DFT results

1. triclinic Zr$_2$ON$_2$ [P1, #1]: r²SCAN K$_0$ 211 GPa
2. RbLiTlBi [R3m]: r2SCAN+rVV10 electric field gradient V$_{zz}$ at Rb -1.10 ×10²¹ V/m², (V$_{xx}$ − V$_{yy}$)/V$_{zz}$ at the Rb site 0.00, Rb quadrupolar coupling constant C$_Q$ (absolute value) 3.55 MHz, position of the highest-frequency peak in the rubidium NQR spectrum 1.77 MHz, electric field gradient V$_{zz}$ at Li 0.186 ×10²¹ V/m², (V$_{xx}$ − V$_{yy}$)/V$_{zz}$ at the Li site 0.00
3. Pb3HgI6Br2 [C2/m]: r2SCAN+rVV10 energy above the convex hull 59 meV per atom, E$_{coh}$ 2.47 eV per atom, calculated density 6.03 g/cc, heat of formation with spin-orbit effects included -0.587 eV per atom
4. orthorhombic La$_7$PS$_5$ [Cmcm, #63]: r2SCAN+rVV10 La 5d orbital occupancy per atom 2.1, La 4f orbital occupancy per atom 0.2, mean energy of the filled lanthanum 4f states measured from the Fermi level -2.36 eV, P 3p orbital occupancy per atom 3.7, mean energy of the filled phosphorus 3p states measured from the Fermi level -2.84 eV, S 3p orbital occupancy per atom 4.5
5. triclinic C$_{14}$H$_{12}$CuN$_2$O$_{10}$ [P-1, #2]: r2SCAN+rVV10 mean N Bader volume 12.4 Å³, mean H Bader volume 3.7 Å³, mean Cu Bader volume 9.8 Å³, mean C Bader volume 8.4 Å³, mean O Bader volume 16.9 Å³
6. Hf2MoO6 [P-1]: r2SCAN+U electric field gradient V$_{zz}$ at Hf 9.49 ×10²¹ V/m², (V$_{xx}$ − V$_{yy}$)/V$_{zz}$ at the Hf site 0.41, Hf quadrupolar coupling constant C$_Q$ (absolute value) 773 MHz, position of the highest-frequency peak in the hafnium NQR spectrum 163 MHz, electric field gradient V$_{zz}$ at Mo -8.07 ×10²¹ V/m², (V$_{xx}$ − V$_{yy}$)/V$_{zz}$ at the Mo site 0.91
7. orthorhombic V$_2$Ni [Fmmm, #69]: r²SCAN spectral reflectance R(λ) at 450 nm 53 %, spectral reflectance R(λ) at 550 nm 58 %, spectral reflectance R(λ) at 633 nm 63 %, spectral reflectance R(λ) at 650 nm 64 %
8. orthorhombic Ti$_4$MnN$_2$ [Cmcm, #63]: r²SCAN Ti 3d orbital occupancy per atom 2.8, mean energy of the filled titanium 3d states measured from the Fermi level -2.22 eV, Mn 3d orbital occupancy per atom 5.8, mean energy of the filled manganese 3d states measured from the Fermi level -2.03 eV, N 2p orbital occupancy per atom 4.2, mean energy of the filled nitrogen 2p states measured from the Fermi level -5.04 eV
9. WCr5 [Cmmm]: r²SCAN ε$_1$ at 633 nm 22, imaginary part of the dielectric function at 633 nm 34
10. monoclinic C$_{16}$H$_{12}$FeN$_8$ [C2/c, #15]: r2SCAN+rVV10 energy spacing of the two uppermost valence bands 0.00 eV
11. orthorhombic ZrPd$_5$Au$_2$ [Pbam, #55]: r²SCAN L* 80, CIELAB a* (+ red, − green) 2, b* value 1, chroma (C*$_{ab}$) 2
12. rhombohedral Li$_3$CoGa$_3$O$_8$ [R-3m, #166]: r2SCAN+U Co 3d orbital occupancy per atom 6.9, cobalt 3d band centre (filled states only, valence band top at zero) -3.26 eV, Ga 4s orbital occupancy per atom 0.5, gallium 4s band centre (filled states only, valence band top at zero) -5.39 eV, Ga 4p orbital occupancy per atom 0.7, gallium 4p band centre (filled states only, valence band top at zero) -3.58 eV
13. tetragonal ordered Mg$_{0.2}$Hg$_{0.8}$S [I-4m2, #119]: r2SCAN+rVV10 NN Mg–S separation 2.45 angstrom, NN Hg–S separation 2.55 angstrom
14. tetragonal HfZrZn [I4mm, #107]: r²SCAN 400–700 nm absorption cross section per volume of a sphere in water in the small-particle limit 12 μm²/μm³, 700–1350 nm absorption cross section per volume of a sphere in water in the small-particle limit 5.0 μm²/μm³
15. hexagonal PtIn [P6$_3$/mmc, #194]: r²SCAN position of the reflectivity dip 470 nm, reflectance R(λ$_{dip}$) 47 %
16. orthorhombic GaAm$_2$SbO$_7$ [Imma, #74]: r2SCAN shifted to the HSE06 gap long-wavelength index of refraction 2.17, optical permittivity ε$_{opt}$ 4.72, index of refraction at 589 nm 2.39, birefringence Δn at long wavelengths 0.061, birefringence Δn at 589 nm 0.106, direct-transition absorption onset at α = 1 × 10⁴ cm⁻¹ 2.25 eV